Calculated properties

formula & symmetry & method & remark & ΔE_mix vs. Pnma HfO2 and Pnma ZrO2 [meV/atom] \\
\hline
ordered Hf0.25Zr0.75O2 & Pm & WC & doubtful: it includes the strain energy of another functional's geometry & -0.106 \\